Calculated properties

1. HfO2:Gd (6.25 cat%) in the monoclinic P21/c phase with compensating V_O on 1.56% of sites, Hf30Gd2O63 SQS supercell, one configuration, matched to the polar phase's (001) plane at 0% biaxial strain, own lowest-energy orientation: r2SCAN+rVV10 effective coordination number of Gd 6.8, mean Gd bond length 2.287 Å, effective coordination number of Hf 6.6, mean Hf bond length 2.121 Å, effective coordination number of O 3.4, mean O bond length 2.128 Å